Simulation summary

otherwise H-covered InN(0001), reaction NH2* + H* → NH* + H2(g) (elimination from an adsorbed fragment; the group's H leaves with the other site's H) at two neighbouring top atoms (In-NH2 and In-H), H on three top atoms in four, 1.30 nm² cell by r2SCAN+rVV10 (remark: the surface rearranged as it relaxed) => Bader net atomic charge on the reacting In atom, transition state 1.57 e, Bader net atomic charge on the reacting N atom, transition state -1.33 e